{"formula": "alpha-MoSi2", "sg": "I4/mmm", "case": "(001) surface, 15.6 Å film", "xc": "DFT (PBE)", "electron work function [eV]": 4.46, "lab value": "MoSi2 (I4/mmm): work function 4.73 eV"}
{"formula": "tungsten disulphide", "case": "arsenic-for-sulfur substitution in a sheet, substitution level 1/24", "xc": "r2SCAN meta-GGA", "remark": "doubtful", "electron work function [eV]": 5.94}